Simulation summary

At the HISS level, a calcium–cadmium defect pair (Ca_Ga–Cd_Ga) in GaN (spin magnetic moments of 1 and 0 μB in charge states +1 and 0, respectively) (remark: the spin is unsure; may be a broken-symmetry spin state; such barriers missed their lab check, and real ones can be far lower) shows a classical capture barrier from the configuration-coordinate curves (hole capture at charge 0) of 0.03 eV and a Marcus capture barrier (hole capture at charge 0) of 0.04 eV.